Computed values

We ran r²SCAN+U+rVV10 on Cr2 O11 Si4 in C2/m and found that its volume per atom is 13.5 Å³ per atom.
When Cr1 O6 Sc2 Zn1 in Ibca is calculated with r²SCAN+U, the volume per atom is 11.0 Å³ per atom.